Simulation summary

Calculations on a neutral Se interstitial in La5Pb3Se (P63/mcm) (36-atom cell, from the pure elements) with r2SCAN meta-GGA yield a defect formation enthalpy ΔHf of -1.56 eV.
Calculations on a neutral gallium vacancy in BiGaZn (F-43m) (24-atom supercell, referenced to the pure elements) with optB88-vdW (remark: doubtful) yield a defect formation enthalpy ΔHf of 0.29 eV.
With HSE06 hybrid DFT, we obtain for neutral antisite sodium on the cadmium sublattice in CdGe2Na6 (C2/m) (36-atom supercell, referenced to the pure elements) (remark: doubtful: it includes the strain energy of another functional's geometry) a defect formation enthalpy ΔHf of 0.93 eV.
Calculations on a neutral tellurium vacancy in K2Te2Zn (C2/c) (30-atom supercell, referenced to the pure elements) with DFT (PBEsol) yield a defect formation enthalpy ΔHf of 2.58 eV.
With r2SCAN meta-GGA, we obtain for a neutral aluminum vacancy (site 2 of 2) in ordered AlAs0.5Sb0.5 (Pmc2_1) (64-atom supercell, referenced to the pure elements) a defect formation enthalpy ΔHf of 3.37 eV.
With DFT-LDA, we obtain for neutral antisite chromium on the niobium sublattice in Cr3Nb2Si (R-3m) (24-atom supercell, referenced to the pure elements) (remark: doubtful: it includes the strain energy of another functional's geometry) a defect formation enthalpy ΔHf of 1.66 eV.
With HSE06 hybrid DFT, we obtain for a neutral interstitial hydrogen atom in BaO6PdSb (P312) (27-atom supercell, referenced to the pure elements) (remark: doubtful: it includes the strain energy of another functional's geometry) a defect formation enthalpy ΔHf of -2.93 eV.
With PET-OMat-S (machine-learned potential), we obtain for neutral antisite titanium on the niobium sublattice in CGaNbTi (P6_3mc) (32-atom supercell, referenced to the pure elements) a defect formation enthalpy ΔHf of -0.34 eV.
Calculations on a neutral selenium vacancy in a sheet of I2Mg2Se (35-atom supercell, referenced to the pure elements) with DFT (PBEsol) yield a defect formation enthalpy ΔHf of 4.07 eV.
With WC, we obtain for a neutral barium vacancy in Ba2LiO6Pt (Fm-3m) (40-atom supercell, referenced to the pure elements) (remark: doubtful: it includes the strain energy of another functional's geometry) a defect formation enthalpy ΔHf of 9.70 eV.
With HSE06 hybrid DFT, we obtain for a neutral bromine vacancy in a sheet of Br2PtSe2 (20-atom supercell, referenced to the pure elements) a defect formation enthalpy ΔHf of 1.17 eV.
With r2SCAN meta-GGA, we obtain for a neutral tungsten vacancy in NbW4Zr (F-43m) (24-atom supercell, referenced to the pure elements) a defect formation enthalpy ΔHf of 3.60 eV.
Calculations on a neutral oxygen vacancy (4-fold site) in O6SbScSr2 (C2/m) (30-atom supercell, referenced to the pure elements) with r2SCAN+rVV10 yield a defect formation enthalpy ΔHf of 4.66 eV.
With HSE06 hybrid DFT, we obtain for a neutral indium vacancy (9-fold site) in In5Rh (I4/mcm) (indium-rich, 24 atoms/cell) (remark: doubtful: it includes the strain energy of another functional's geometry) a defect formation enthalpy ΔHf of 0.30 eV.
With vdW-DF3-opt2, we obtain for neutral antisite copper on the lanthanum sublattice (12-fold site) in Cu3La3Pd (Imm2) (35-atom supercell, referenced to the pure elements) (remark: doubtful: it includes the strain energy of another functional's geometry) a defect formation enthalpy ΔHf of 3.14 eV.
With SevenNet-l3i5 (machine-learned potential), we obtain for a neutral Ag-on-Rh antisite in AgRhF4 (P21/c) (24-atom cell, from the pure elements) a defect formation enthalpy ΔHf of 0.93 eV.